DFT results

ZnRh2CaSr in Imm2
functional: DFT-r2SCAN
remark: without LO-TO splitting
highest zone-center phonon: 217 cm⁻¹

Ti2VSi2 in P4/mbm
functional: DFT-PBEsol
density of states within about 0.2 eV of the Fermi level: 0.541 states/eV per atom

Ir2Ru in I4/mmm
functional: DFT-r2SCAN
resistivity from phonons at 300 K (in the basal plane): 6.374 μΩ cm
resistivity from phonons at 300 K (along c): 8.372 μΩ cm
electron-phonon coupling constant λ: 0.469
electrons' mean free path at 300 K: 7.341 nm

Zr3SSeTe4 in P3m1, (0001) biaxial strain, ε = +1%
functional: r2SCAN+rVV10
volume: 29.1 Å³ per atom

TiWCu in P4/nmm
functional: DFT-PBEsol
remark: without LO-TO splitting
highest zone-center phonon: 281 cm⁻¹

CuSr2O3 in Immm, uniaxially strained by -1% along [001]
functional: PET-MAD-S 1.6 (machine-learned potential)
energy relative to the unstrained cell: 0.754 meV/atom
uniaxial stress, positive in tension: -1.706 GPa

IrCoLuGe2 in I-4m2, +1.5% (001) biaxial strain, out-of-plane dimension fixed
functional: r2SCAN+SOC
theoretical band gap: 0.00 eV

SeTe2 in P1, -1% biaxial strain in the (001) plane
functional: rVV10
lowest optical phonon at the zone centre (negative if imaginary): 46.63 cm⁻¹

HfPt3S8 in P-3m1, +1.5% biaxial strain in the (0001) plane
functional: optB88-vdW
energy relative to the unstrained cell: 5.381 meV/atom
mean in-plane stress, positive in tension: 2.869 GPa

HfLiNO in P-6m2
functional: PET-MAD-S 1.6 (machine-learned potential)
remark: without LO-TO splitting
highest zone-center phonon: 629 cm⁻¹

ScCuAu3Sn in R3m
functional: DFT-PBEsol
density of states within about 0.4 eV of the Fermi level: 0.583 states/eV per atom
highest zone-centre vibration of the computed cell: 257.5 cm⁻¹

CdMg2Se2Te in Cmc2_1, uniaxially strained by -1% along [100]
functional: DFT-r2SCAN
longest distance from Mg to its first shell of neighbours: 2.785 Å
mean transverse strain: 0.335 %

ScSb2Se2S2Br in C2/m, under uniaxial strain of +2% in the [010] direction, other dimensions fixed
functional: SevenNet-0+D3(BJ) (machine-learned potential)
remark: without LO-TO splitting
highest zone-center phonon: 271 cm⁻¹

Lu2Ru3Pt in R-3m
functional: DFT-HSE06
formation energy: -0.63 eV per atom

NbTaGe in Fmmm, uniaxially strained by +1% along [001]
functional: DFT-HSE06
density of states within about 0.2 eV of the Fermi level: 0.483 states/eV per atom
energy relative to the unstrained cell: 1.302 meV/atom
uniaxial stress, positive in tension: 2.754 GPa

MgGeN2 in R-3m, uniaxially strained by -0.5% along [11-20]
functional: DFT-PBEsol
energy relative to the unstrained cell: 0.261 meV/atom
uniaxial stress, positive in tension: -2.075 GPa

SnCdO3 in P2_1/m
functional: GW (G₀W₀@HSE06)
theoretical band gap: 2.83 eV
experimental value: SnCdO3 (perovskite): band gap 3.0 eV

Bi3RbCs2Te2SSe3 in P1
functional: PET-OMat-S (machine-learned potential)
bulk modulus: 27 GPa

CrZnF6 in R-3
functional: vdW-DF-C09
magnetic moment: 0.25 μB per atom

WNbO4 in P-42_1m
functional: DFT-PBEsol
elastic constant C33: 392.9 GPa
elastic constant C44: 110.6 GPa
Poisson's ratio (Hill average): 0.307
longitudinal speed of sound in a polycrystal: 7.187 km/s
transverse speed of sound in a polycrystal: 3.795 km/s
elastic Debye temperature: 561.6 K

Ga4TeS3 in P3m1, (0001) biaxial strain, ε = -1.5%
functional: r2SCAN+D3(BJ)
volume: 23.1 Å³ per atom

CdCN2 in R-3m, (11-20) biaxial strain, ε = +3%
functional: DFT-PBEsol
remark: without LO-TO splitting
highest zone-center phonon: 2014 cm⁻¹

Pb2HgZnO6 in R3
functional: DFT-HSE06
theoretical band gap: 0.40 eV

Cs2KCdF6 in C2/m
functional: HISS
volume: 20.2 Å³ per atom